Task: estimate the PET-OMAD-S (machine-learned potential) result for In5GaAl2O12 [P1] (+2% biaxial strain in the (100) plane).
Answer: energy relative to the unstrained cell 6.609 meV/atom and mean in-plane stress, positive in tension 4.468 GPa

Q: What does PET-MAD-S 1.6 (machine-learned potential) give for Cu2Se3SnTeZn [Cm] (+2.4% biaxial strain in the (001) plane)?
A: The energy relative to the unstrained cell is 5.558 meV/atom and the mean in-plane stress, positive in tension is 1.459 GPa.

Q: What does LDA give for wurtzite BeS (-1.5% biaxial strain in the (11-20) plane)?
A: The energy relative to the unstrained cell is 4.803 meV/atom and the mean in-plane stress, positive in tension is -3.550 GPa.

Task: estimate the HSE06 result for Pb3Se4Sn [R-3m] (-3% biaxial strain in the (0001) plane, other dimensions held).
Answer: energy relative to the unstrained cell 20.04 meV/atom and mean in-plane stress, positive in tension -3.869 GPa

Q: What does r²SCAN+D3(BJ) give for ClIO2Tl2 [Pmm2] (+3.6% biaxial strain in the (001) plane, other dimensions held)?
A: The energy relative to the unstrained cell is 22.62 meV/atom and the mean in-plane stress, positive in tension is 3.987 GPa.

Task: estimate the rSCAN result for BeGeK2Te4 [I-4] (+1% biaxial strain in the (001) plane).
Answer: energy relative to the unstrained cell 0.911 meV/atom and mean in-plane stress, positive in tension 0.456 GPa

Task: estimate the PBEsol result for Ge [P4_32_12] (+3% biaxial strain in the (001) plane, other dimensions held).
Answer: energy relative to the unstrained cell 18.71 meV/atom and mean in-plane stress, positive in tension 4.554 GPa

Q: What does PBEsol give for O3PtSr [Imma] (+2% biaxial strain in the (100) plane, other dimensions held)?
A: The energy relative to the unstrained cell is 12.31 meV/atom and the mean in-plane stress, positive in tension is 7.596 GPa.

Task: estimate the PBEsol result for B2O6SnTi [R-3] (-1.6% biaxial strain in the (11-20) plane).
Answer: energy relative to the unstrained cell 4.022 meV/atom and mean in-plane stress, positive in tension -3.720 GPa

Task: estimate the rev-vdW-DF2 result for Ag2Br3Cl2Cs3 [I4/mmm] (+2% uniaxial strain along [110], other dimensions held).
Answer: energy relative to the unstrained cell 1.702 meV/atom and uniaxial stress, positive in tension 0.704 GPa

Q: What does r2SCAN give for AlIn2N4Sc [R3m] (+2% biaxial strain in the (0001) plane)?
A: The energy relative to the unstrained cell is 12.58 meV/atom and the mean in-plane stress, positive in tension is 8.973 GPa.

Task: estimate the r2SCAN result for tetragonal O3PbTi (+2% uniaxial strain along [100], other dimensions held).
Answer: energy relative to the unstrained cell 3.457 meV/atom and uniaxial stress, positive in tension 4.075 GPa

Task: estimate the PBEsol result for Al2GaInN4 [R-3m] (-2% uniaxial strain along [0001]).
Answer: energy relative to the unstrained cell 6.198 meV/atom and uniaxial stress, positive in tension -10.12 GPa

Task: estimate the PET-OMat-S+D3(BJ) (machine-learned potential) result for InAlP2 [P-4m2] (+3% biaxial strain in the (001) plane, other dimensions held).
Answer: energy relative to the unstrained cell 20.57 meV/atom and mean in-plane stress, positive in tension 4.540 GPa

Q: What does r²SCAN+D4 give for CaO2 [C2/c] (+3% uniaxial strain along [010])?
A: The energy relative to the unstrained cell is 4.513 meV/atom and the uniaxial stress, positive in tension is 3.937 GPa.

Q: What does rigid-ion Morse (force field) give for Mg2O3Zn [I4/mmm] (+0.8% uniaxial strain along [001])?
A: The energy relative to the unstrained cell is 0.440 meV/atom and the uniaxial stress, positive in tension is 1.847 GPa.

Q: What does vdW-DF-cx give for Mg4S3Se2Zn [R3m] (+1% biaxial strain in the (0001) plane)?
A: The energy relative to the unstrained cell is 1.579 meV/atom and the mean in-plane stress, positive in tension is 1.038 GPa.

Q: What does r²SCAN+SOC give for chalcopyrite CuGaTe2 [I-42d] (+3% uniaxial strain along [110], other dimensions held)?
A: The energy relative to the unstrained cell is 7.086 meV/atom and the uniaxial stress, positive in tension is 2.684 GPa.

Q: What does PBEsol give for In2N4ScY [R-3m] (+0.8% uniaxial strain along [0001])?
A: The energy relative to the unstrained cell is 0.654 meV/atom and the uniaxial stress, positive in tension is 2.300 GPa.

Q: What does rVV10 give for BiSSbTe2 [Cm] (+2% uniaxial strain along [010], other dimensions held)?
A: The energy relative to the unstrained cell is 2.891 meV/atom and the uniaxial stress, positive in tension is 1.421 GPa.

Task: estimate the SevenNet-l3i5 (machine-learned potential) result for BiFO2Pb [P2_1/m] (+0.75% uniaxial strain along [001]).
Answer: energy relative to the unstrained cell 0.118 meV/atom and uniaxial stress, positive in tension 0.252 GPa

Task: estimate the PBEsol result for β-NaS [P63/mmc] (+1% biaxial strain in the (0001) plane).
Answer: energy relative to the unstrained cell 0.599 meV/atom and mean in-plane stress, positive in tension 0.727 GPa

Q: What does r2SCAN give for LiBiS2 [R-3m] (+1.5% biaxial strain in the (0001) plane)?
A: The energy relative to the unstrained cell is 3.185 meV/atom and the mean in-plane stress, positive in tension is 1.631 GPa.

Q: What does r2SCAN give for B1 OZn (-1.5% uniaxial strain along [001])?
A: The energy relative to the unstrained cell is 0.965 meV/atom and the uniaxial stress, positive in tension is -2.185 GPa.

Q: What does SevenNet-l3i5 (machine-learned potential) give for O9SnSr3Ti2 [P-3m1] (-3.6% uniaxial strain along [11-20])?
A: The energy relative to the unstrained cell is 12.46 meV/atom and the uniaxial stress, positive in tension is -8.738 GPa.

Task: estimate the PET-OMat-S (machine-learned potential) result for B2CdO4 [Cccm] (-1.6% uniaxial strain along [100]).
Answer: energy relative to the unstrained cell 3.320 meV/atom and uniaxial stress, positive in tension -6.761 GPa

Q: What does TM give for Cs3TlF4 [R3m] (+1% biaxial strain in the (0001) plane)?
A: The energy relative to the unstrained cell is 0.239 meV/atom and the mean in-plane stress, positive in tension is 0.298 GPa.

Q: What does PBEsol give for Al2NbPt [P4/mmm] (+1.5% uniaxial strain along [001]) (remark: doubtful)?
A: The energy relative to the unstrained cell is 0.333 meV/atom.

Q: What does WC give for zinc-blende Si0.5Ge0.5 (+1.5% biaxial strain in the (111) plane)?
A: The energy relative to the unstrained cell is 5.649 meV/atom and the mean in-plane stress, positive in tension is 2.751 GPa.

Task: estimate the PBEsol result for Al3Ga2InN6 [Cm] (+3% biaxial strain in the (001) plane).
Answer: energy relative to the unstrained cell 24.18 meV/atom and mean in-plane stress, positive in tension 10.71 GPa

Task: estimate the MEAM (force field) result for L12 Pd3Ti (-0.75% biaxial strain in the (111) plane).
Answer: energy relative to the unstrained cell 1.574 meV/atom and mean in-plane stress, positive in tension -2.301 GPa

Q: What does LDA give for F4LuS4Sc3 [I4mm] (+2.25% biaxial strain in the (110) plane)?
A: The energy relative to the unstrained cell is 8.818 meV/atom and the mean in-plane stress, positive in tension is 4.678 GPa.